Computed values

Crystal	System	Functional	Cell length a [Å]	c-axis length [Å]	Density [g/cm3]	Mean nearest-neighbour (NN) spacing [Å]	Shortest S–neighbor distance in the first coordination shell [Å]	Longest S bond length in the first coordination shell [Å]	measured
1T-S2Ta	+2.4% biaxial strain parallel to (0001)	r2SCAN+D3(BJ)	3.443	5.861	6.762	2.479	2.479	2.479	unstrained S2Ta (1T, P-3m1): a = 3.365, c = 5.897 Å (subcell of a superstructure); unstrained S2Ta (1s, P-3m1): density 7.1 g/cm³ (pycnometry)